Simulation summary

Within r2SCAN+rVV10, the reaction Ru(EtCp)2 → C14H17Ru* + H* (by C-H scission; Ru(EtCp)2 = bis(ethylcyclopentadienyl)ruthenium) at a full inhibitor layer of ethanol (bound by EtOH → C2H5O* + ½ H2; 5.7 per nm²), less one molecule per cell, on bare Ru(0001) (1.57 nm² cell) (remark: an unconfirmed saddle; the inhibitors move aside, over an unknown barrier) is found to have a Bader charge of the reacting Ru atom at the transition state of 0.10 e, a Bader charge of the reacting C atom at the transition state of -0.26 e and a Bader charge of the reacting H atom at the transition state of -0.02 e.